compound, space group, system, functional, result
TiGeO4(001) surface, P21/c, 9.8 Å thin film, TPSS, ionization potential (IP) 6.82 eV
CsCrS2, R-3m, -, HSE, net spin moment 0.75 μ_B/atom